DFT results

(1̄11) surface of monoclinic HfO₂, originally clean, then dosed with 0.8 HBr per nm², recoil ejection of OH from the surface, OH with 2 O-Hf bonds to the surface given a translational kick straight out along the normal, its O starting 1.11 Å under the highest atom, in a 1.31 nm² cell at 0 K
functional: HSE06 on r²SCAN geometries
remark: not checked against measurements
unrelaxed binding energy of OH (cost of removal as a neutral unit, all atoms fixed): 6.30 eV

clean Ge(100)-p(2×2) buckled-dimer surface after addition of 6.3 Cl atoms per nm², recoil ejection of Cl from the surface, outermost Cl atom with 1 Cl-Ge bond to the surface, recoil along the outward surface normal, 1.28 nm² cell, 0 K
functional: r²SCAN+rVV10 on r²SCAN geometries
remark: the same calculation in r2SCAN missed its lab check on differences between elements' cohesive energies
unrelaxed binding energy of Cl (cost of removal as a neutral atom, all atoms fixed): 3.63 eV